Crystal	Space group	Case	Theory	Result
PbCd2Te3	Pmn21, #31	point defect Sn_Pb, 1 in 4	r2SCAN meta-GGA	length of lattice vector a 4.577 Å; b lattice parameter 16.02 Å; c 6.288 Å; ⟨dNN⟩ (dopant site, 4-fold coordination) 3.175 Å; relative change in volume per atom 0.002 %
Zr2TiS3Se3	R3, #146	-	HSE06+D3	length of lattice vector a 6.293 Å; c 18.32 Å; mass density 4.467 g/cc; ⟨dNN⟩ 2.502 Å; average bond length from Zr to its 6 closest atoms 2.608 Å
SrAg2S2	P-3m1, #164	-	HSE06 hybrid DFT	length of lattice vector a 4.299 Å; c 7.011 Å; mass density 5.439 g/cc; ⟨dNN⟩ 2.725 Å; minimum nearest-neighbour distance 2.657 Å
HfSe3	P21/m, #11	point defect Cu_Hf, 1 in 8	r2SCAN+rVV10	length of lattice vector a 5.427 Å; b lattice parameter 3.717 Å; c 9.503 Å; ⟨dNN⟩ (dopant site, 8-fold coordination) 2.849 Å; relative change in volume per atom 0.575 %
K3Ag3Sb2	R-3m, #166	point defect As_Sb, 1 in 8	HSE06 hybrid DFT	length of lattice vector a 6.218 Å; c 22.71 Å; ⟨dNN⟩ (dopant site, 3-fold coordination) 2.567 Å; relative change in volume per atom -1.240 %
Ca2MgCu2	P-3m1	-	r2SCAN meta-GGA	length of lattice vector a 4.374 Å; c 7.943 Å
MgNi3	P-4m2, #115	point defect Pd_Ni (12-fold site), 5.56% Pd	r2SCAN meta-GGA	length of lattice vector a 4.732 Å; c 6.694 Å; ⟨dNN⟩ (dopant site, 12-fold coordination) 2.614 Å; relative change in volume per atom 2.150 %
Co2Pt2NiAl	P4mm	-	r2SCAN meta-GGA	length of lattice vector a 2.708 Å; c 10.41 Å; mass density 12.91 g/cc; ⟨dNN⟩ 2.541 Å; minimum nearest-neighbour distance 2.443 Å
NaCl-type GaTe	-	-	r2SCAN meta-GGA	length of lattice vector a 5.868 Å
CrIr	P-6m2, #187	-	r2SCAN meta-GGA	length of lattice vector a 2.665 Å; c 4.188 Å
SnGe2Se2Te	P3m1, #156	-	r2SCAN meta-GGA	length of lattice vector a 4.106 Å; c 21.89 Å
Ta3Mo2	I4/mmm, #139	vanadium replacing Mo, 1 in 10	r2SCAN meta-GGA	length of lattice vector a 3.229 Å; c 16.14 Å; ⟨dNN⟩ (dopant site, 8-fold coordination) 2.774 Å; relative change in volume per atom -0.323 %
ilmenite-type ZnTiO3	-	point defect Pb_Ti, 1 in 8	r2SCAN meta-GGA	length of lattice vector a 5.123 Å; c 13.94 Å; ⟨dNN⟩ (dopant site, 6-fold coordination) 2.171 Å; relative change in volume per atom 2.523 %
RuCo	R-3m, #166	point defect Ag_Ru (next to 6 Co and 6 Ru), 25% Ag	r2SCAN meta-GGA	length of lattice vector a 2.643 Å; c 51.37 Å; ⟨dNN⟩ (dopant site, 12-fold coordination) 2.710 Å; relative change in volume per atom 2.755 %
MgZrTa2O8	P2, #3	-	r2SCAN meta-GGA	length of lattice vector a 4.803 Å; b lattice parameter 5.701 Å; c 5.097 Å
GeSi4O10	Cm	S substituting for O (site 3 of 7), 1 in 20	HSE06 hybrid DFT	length of lattice vector a 14.66 Å; b lattice parameter 7.270 Å; c 7.301 Å; ⟨dNN⟩ (dopant site, 2-fold coordination) 2.123 Å; relative change in volume per atom 3.934 %
Sc2Si3	Fdd2, #43	point defect Zr_Sc, 1 in 12	r2SCAN meta-GGA	length of lattice vector a 9.021 Å; b lattice parameter 13.71 Å; c 5.333 Å; ⟨dNN⟩ (dopant site, 9-fold coordination) 2.857 Å; relative change in volume per atom -0.125 %
Cu2HgSiS4	Pmn21	C substituting for S (site 3 of 3), 12.5% C	HSE06 hybrid DFT	length of lattice vector a 7.655 Å; b lattice parameter 6.611 Å; c 5.978 Å; ⟨dNN⟩ (dopant site, 4-fold coordination) 1.947 Å; relative change in volume per atom -3.498 %
ZnGaAsS	R3m, #160	point defect Sn_Ga, 1 in 13	r2SCAN meta-GGA	length of lattice vector a 3.935 Å; c 19.32 Å; ⟨dNN⟩ (dopant site, 4-fold coordination) 2.584 Å; relative change in volume per atom 1.578 %
Ti4Ni2P3	Amm2	V substituting for Ti (site 1 of 3), 1 in 16	r2SCAN meta-GGA	length of lattice vector a 3.447 Å; b lattice parameter 10.79 Å; c 6.292 Å; ⟨dNN⟩ (dopant site, 11-fold coordination) 2.676 Å; relative change in volume per atom -0.611 %
FeCo4	P-3m1, #164	-	DFT (PBEsol)	length of lattice vector a 2.453 Å; c 20.16 Å; mass density 9.215 g/cc; ⟨dNN⟩ 2.438 Å; minimum nearest-neighbour distance 2.429 Å
delafossite LaCuO2	-	point defect In_Cu, 1 in 8	r2SCAN meta-GGA	length of lattice vector a 3.853 Å; c 17.02 Å; ⟨dNN⟩ (dopant site, 2-fold coordination) 2.155 Å; relative change in volume per atom 0.754 %
NaCoNi2O6	C2/m, #12	-	HSE06 hybrid DFT	length of lattice vector a 4.791 Å; b lattice parameter 8.289 Å; c 5.887 Å
TaTi4C5	I4/m, #87	point defect F_C (next to 2 Ta and 4 Ti), 1 in 15	r2SCAN meta-GGA	length of lattice vector a 6.921 Å; c 4.376 Å; ⟨dNN⟩ (dopant site, 6-fold coordination) 2.357 Å; relative change in volume per atom 1.304 %